Simulation summary

Within r²SCAN+U+rVV10, Co7Si6O12Cl14 in P-3 is found to have an atomic volume of 17.9 Å³/atom.

Within r²SCAN, at 300 K with vibrations, Y6IrO12 in R-3 is found to have a V(300 K) from r2SCAN with phonon contributions of 13.63 Å³/atom.

Ba2CuWO6 in Cmc21 (temperature: 300) was studied in DFT-HSE06 (remark: without scattering by spins), where its BTE-calculated κ_latt in the direction of easiest heat flow at 300 K (DFT-HSE06) equals 1.88 W/m-K, its direction-averaged LTC in the isotopically pure limit at 300 K (phonon BTE at the HSE06 level) equals 1.76 W/m-K, its phonon thermal conductivity along a at 300 K from the BTE with HSE06 force constants equals 1.88 W/m-K, its b-axis lattice thermal conductivity at 300 K (HSE06, phonon BTE) equals 1.60 W/m-K and its lattice thermal conductivity along the c axis at 300 K (BTE, HSE06) equals 1.78 W/m-K.

Within Boltzmann equation in r²SCAN+rVV10, Ca5Sb2Te2 in Cmce is found to have a relative coherence contribution to the lattice thermal conductivity at 300 K (BTE, r2SCAN) of 17.19 %, a κph anisotropy ratio (max/min, 300 K, r2SCAN-BTE) of 1.24, a minimum principal component of κph(300 K) from the BTE at the r²SCAN level of 0.95 W/m-K, a mean ratio of phonon line width to phonon frequency at 300 K (DFT-BTE, r2SCAN) of 2.92 % and an isotropic average of the lattice thermal conductivity tensor at 300 K (Boltzmann transport, r2SCAN meta-GGA) of 1.09 W/m-K.

PdGe3O8 in Cmmm was studied in DFT-HSE06, where its computed lowest direct bandgap equals 2.71 eV, its computed fundamental gap including spin–orbit effects equals 2.62 eV, its mass per unit volume equals 6.56 g cm⁻³ and its energy above the convex hull of competing phases equals 34 meV atom⁻¹.

Within DFT-r2SCAN, Ta3MnFe8Al4 in Pm-3m is found to have a computed bandgap of 0.44 eV.

Within DFT-r2SCAN, KBaBiWO6 in P21/m is found to have a net spin moment of 0.00 Bohr magnetons per atom.

Ca2Sn2Te3Se in P21/m was studied in DFT-HSE06, where its computed lowest direct bandgap equals 0.80 eV.

Within DFT-r2SCAN, Sc7B8O3 in P-3m1 is found to have a r2SCAN resistivity of a square wire of width 8 nm at 300 K, including any spin-orbit correction of 41.8 μΩ cm, a Drude relaxation time at 300 K (r2SCAN, with any spin-orbit correction) of 18.3 fs, a ρph(77 K) from Ziman's formula (r2SCAN, with any SOC correction) of 0.77 μΩ cm, a r²SCAN intraband plasma frequency with spin-orbit coupling correction, if any of 3.34 eV, a temperature coefficient of the phonon-limited resistivity at 300 K of 0.513 % per K and a resistivity anisotropy ρ_max/ρ_min (r2SCAN, with any spin-orbit correction) of 1.58.

Within DFT-HSE06, HgCd2SeS2 in I-4m2 is found to have a computed lowest direct bandgap of 1.30 eV.

LiMg2Si4As7 in P21 was studied in DFT (LDA), where its mass per unit volume equals 3.75 g cm⁻³.

Within strained cells' levels (r²SCAN, without spin-orbit coupling), Au3NbTe4 in P-43m (temperature: 900, bands: hse06, carriers: electrons, doping: 19) is found to have a conduction-band deformation potential of 0.9 eV.

Within HSE06+D3, BaCu2O4 in P4/mnc is found to have a computed bandgap of 2.86 eV.

Within r²SCAN+rVV10, W3O5(PO4)2 in P21/c is found to have a mass per unit volume of 5.50 g cm⁻³, an energy above the convex hull of competing phases of 8 meV atom⁻¹, a crystal binding energy relative to isolated atoms of 6.19 eV atom⁻¹ and a density of states at the Fermi level of 0.14 per eV per atom.

Within r²SCAN's bands fitted to HSE06's (with spin-orbit coupling), Ag2BeGeTe4 in I-4 (temperature: 300, bands: hse06, carriers: electrons, doping: 19) is found to have an energy gap Eg of the band structure used, at the HSE06+SOC level of 0.95 eV.

Within DFT-r2SCAN, CaY2Au6 (114) in I4/mmm is found to have a γ_surf of 0.98 J/m².